Task: estimate the DFT-PBEsol result for a substitutional Zn impurity at the Al site in YAlC (#63) (1 in 12).
Answer: near-Fermi-level density of states (DOS, window half-width ≈ 0.4 eV) 0.144 states/eV per atom

Q: What does DFT-r2SCAN give for a substitutional Hf impurity at the Ta site in TaNbRu6 (#139) (1 in 4)?
A: The near-Fermi-level density of states (DOS, window half-width ≈ 0.4 eV) is 1.099 states/eV per atom.

Q: What does DFT-PBEsol give for a substitutional Cl impurity at the Te site (site 1 of 2) in Sc8Bi3AsTe4 (#166) (1 in 8)?
A: The near-Fermi-level density of states (DOS, window half-width ≈ 0.4 eV) is 0.542 states/eV per atom.

Task: estimate the rVV10 result for a substitutional O impurity at the F site (site 5 of 6) in AuAs2F12 (#2) (1 in 24).
Answer: near-Fermi-level density of states (DOS, window half-width ≈ 0.4 eV) 0.105 states/eV per atom

Task: estimate the BEEF-vdW result for a neutral Ga vacancy (site 3 of 3) in MgLa2Au3Ga4 (#115) (30-atom cell).
Answer: near-Fermi-level density of states (DOS, window half-width ≈ 0.4 eV) 0.560 states/eV per atom

Q: What does WC give for LiCu3 (Pm-3m)?
A: The near-Fermi-level density of states (DOS, window half-width ≈ 0.4 eV) is 0.296 states/eV per atom.

Q: What does DFT-PBEsol give for EuMn2As2 (#164)?
A: The near-Fermi-level density of states (DOS, window half-width ≈ 0.4 eV) is 1.605 states/eV per atom and the max. atomic spin moment ms is 6.676 μB.

Q: What does MS1 give for MgTiCu4 (#123)?
A: The near-Fermi-level density of states (DOS, window half-width ≈ 0.4 eV) is 0.463 states/eV per atom, the spin polarisation of the electronic states near the Fermi level is 15.50 % and the max. atomic spin moment ms is 0.435 μB.